Crystal & System & Functional & Remark & Residual outward E_trans of escaped HfO3 (est., E_recoil = 27.55 eV) [eV] & Residual outward E_trans of escaped HfO3 (est., E_recoil = 34.76 eV) [eV] \\
\hline
amorphous HfO2 surface with 6.7 OH per square nanometre & recoil ejection of Hf from the surface, PKA: Hf with 7 Hf–O bonds to the surface, depth from topmost atom: 4.27 Å, direction: outward normal, cell: 1.19 nm², temperature: 0 K & r²SCAN molecular dynamics & not checked against measurements; a learned potential made the glass & 1.27 & 8.87 \\